When an extra Br atom in amorphous W2N (mean over cells, no tunneling) is calculated with r2SCAN + harmonic transition-state theory (remark: not checked against measurements; a site's energy may be too low, if the glass itself settled; the glass itself settled at a saddle, which makes this unsure; a most stable site has a host atom moved to another place, and a lower one may have been missed; an unconverged hop may be higher; leaves out a cell with no converged saddle; for H in metallic glasses such barriers are mostly above the measured ones; a learned potential made the glass; may be off by several orders of magnitude), the log10 diffusivity (m²/s, 25 °C) is -86.1, the log10 diffusivity (m²/s, 100 °C) is -70.3 and the log10 diffusivity (m²/s, 400 °C) is -42.4.